{"formula": "fragmentation pathway [WCl₂]⁺ → WCl + [Cl]⁺ (gas phase)", "xc": "ωB97M-V//ωB97X-D3(BJ)", "remark": "not checked against measurements", "energy change on dissociation at 0 K [eV]": 9.50}
{"formula": "free pair of neutral boron and osmium atoms", "case": "spin-polarized (unrestricted), lowest state found", "xc": "scalar-relativistic r2SCAN", "spin-squared expectation value ⟨S²⟩ at 0.2 Å": 0.75, "spin-squared expectation value ⟨S²⟩ at 0.25 Å": 0.75, "spin-squared expectation value ⟨S²⟩ at 0.3 Å": 0.75, "spin-squared expectation value ⟨S²⟩ at 0.35 Å": 0.75, "spin-squared expectation value ⟨S²⟩ at 0.4 Å": 0.75, "spin-squared expectation value ⟨S²⟩ at 0.45 Å": 0.75}